First-principles data

PtIr$_{3}$Ge$_{2}$ (space group No. 187); N12; V/N 14 Å^3/atom